DFT results

P-phase sodium niobate was studied in r²SCAN shifted to the HSE06 gap, where its threshold energy for direct absorption of 1 per micrometer equals 4.26 eV, its calculated optical absorption onset relative to Eg equals 0.39 eV, its threshold energy for direct absorption of 10 per micrometer equals 4.50 eV, its α at 589 nm (direct transitions only) equals 0.00 per μm and its maximum theoretical PV efficiency for a 0.5-micrometer-thick absorber (direct absorption only) equals 0.0 %.

FrAm(SeO4)2 (P-1, triclinic) was studied in r²SCAN shifted to the HSE06 gap, where its threshold energy for direct absorption of 1 per micrometer equals 3.47 eV, its calculated optical absorption onset relative to Eg equals 0.05 eV, its threshold energy for direct absorption of 10 per micrometer equals 6.09 eV, its α at 589 nm (direct transitions only) equals 0.00 per μm and its maximum theoretical PV efficiency for a 0.5-micrometer-thick absorber (direct absorption only) equals 0.7 %.

FeSiP3O11 (R-3c, rhombohedral) was studied in r²SCAN+U shifted to the HSE06 gap, where its threshold energy for direct absorption of 1 per micrometer equals 4.45 eV, its calculated optical absorption onset relative to Eg equals 0.01 eV, its threshold energy for direct absorption of 10 per micrometer equals 4.49 eV, its α at 589 nm (direct transitions only) equals 0.00 per μm and its maximum theoretical PV efficiency for a 0.5-micrometer-thick absorber (direct absorption only) equals 0.0 %.

Within r²SCAN shifted to the HSE06 gap, K2Sb2(SO4)F6 (P21/c, monoclinic) is found to have a threshold energy for direct absorption of 1 per micrometer of 5.82 eV, a calculated optical absorption onset relative to Eg of 0.00 eV, a threshold energy for direct absorption of 10 per micrometer of 6.07 eV, an α at 589 nm (direct transitions only) of 0.00 per μm and a maximum theoretical PV efficiency for a 0.5-micrometer-thick absorber (direct absorption only) of 0.0 %.

Within r²SCAN shifted to the HSE06 gap, BaSrCl2F2 (P4mm, tetragonal) is found to have a threshold energy for direct absorption of 1 per micrometer of 7.67 eV, a calculated optical absorption onset relative to Eg of 0.79 eV, a threshold energy for direct absorption of 10 per micrometer of 8.11 eV, an α at 589 nm (direct transitions only) of 0.00 per μm and a maximum theoretical PV efficiency for a 0.5-micrometer-thick absorber (direct absorption only) of 0.0 %.

Within r²SCAN shifted to the HSE06 gap, Pb7Br2F12 (P-6, hexagonal) is found to have a threshold energy for direct absorption of 1 per micrometer of 5.25 eV, a calculated optical absorption onset relative to Eg of 0.06 eV, a threshold energy for direct absorption of 10 per micrometer of 5.49 eV, an α at 589 nm (direct transitions only) of 0.00 per μm and a maximum theoretical PV efficiency for a 0.5-micrometer-thick absorber (direct absorption only) of 0.0 %.

C7H9NOS (P21/c, monoclinic) was studied in r²SCAN+rVV10 shifted to the HSE06 gap, where its threshold energy for direct absorption of 1 per micrometer equals 4.71 eV, its calculated optical absorption onset relative to Eg equals 0.01 eV, its threshold energy for direct absorption of 10 per micrometer equals 4.83 eV, its α at 589 nm (direct transitions only) equals 0.00 per μm and its maximum theoretical PV efficiency for a 0.5-micrometer-thick absorber (direct absorption only) equals 0.0 %.

CsRbCdH4 (Cmcm, orthorhombic) was studied in r²SCAN shifted to the HSE06 gap, where its threshold energy for direct absorption of 1 per micrometer equals 4.44 eV, its calculated optical absorption onset relative to Eg equals 0.27 eV, its threshold energy for direct absorption of 10 per micrometer equals 4.81 eV, its α at 589 nm (direct transitions only) equals 0.00 per μm and its maximum theoretical PV efficiency for a 0.5-micrometer-thick absorber (direct absorption only) equals 0.0 %.

Li5CuF8 (R-3m, rhombohedral) was studied in r²SCAN shifted to the HSE06 gap, where its threshold energy for direct absorption of 1 per micrometer equals 3.84 eV, its calculated optical absorption onset relative to Eg equals 0.25 eV, its threshold energy for direct absorption of 10 per micrometer equals 4.08 eV, its α at 589 nm (direct transitions only) equals 0.00 per μm and its maximum theoretical PV efficiency for a 0.5-micrometer-thick absorber (direct absorption only) equals 0.2 %.

Within r²SCAN+rVV10 shifted to the HSE06 gap, Rb2NaRhBr6 (P-3m1, trigonal) is found to have a threshold energy for direct absorption of 1 per micrometer of 3.19 eV, a calculated optical absorption onset relative to Eg of 0.23 eV, a threshold energy for direct absorption of 10 per micrometer of 3.81 eV, an α at 589 nm (direct transitions only) of 0.00 per μm and a maximum theoretical PV efficiency for a 0.5-micrometer-thick absorber (direct absorption only) of 2.9 %.

lithium niobate (R3m, rhombohedral) was studied in r²SCAN shifted to the HSE06 gap, where its threshold energy for direct absorption of 1 per micrometer equals 5.24 eV, its calculated optical absorption onset relative to Eg equals 1.02 eV, its threshold energy for direct absorption of 10 per micrometer equals 5.29 eV, its α at 589 nm (direct transitions only) equals 0.00 per μm and its maximum theoretical PV efficiency for a 0.5-micrometer-thick absorber (direct absorption only) equals 0.0 %.

TbPaGe2O8 (I-4m2, tetragonal) was studied in r²SCAN shifted to the HSE06 gap (remark: 4f levels left out), where its threshold energy for direct absorption of 1 per micrometer equals 4.99 eV, its calculated optical absorption onset relative to Eg equals 0.03 eV, its threshold energy for direct absorption of 10 per micrometer equals 5.06 eV, its α at 589 nm (direct transitions only) equals 0.00 per μm and its maximum theoretical PV efficiency for a 0.5-micrometer-thick absorber (direct absorption only) equals 0.0 %.